Calculated properties

A dilute Tl impurity in ScZr₅N₄ (space group C2/m, No. 12) was studied in r²SCAN, where its solution energy of Tl on the Zr site equals 2.61 eV, its enthalpy of solution of Tl substituting for Zr at the solubility limit equals 3.07 eV and its relaxation volume of Tl on the Zr site equals 1.7 Å³.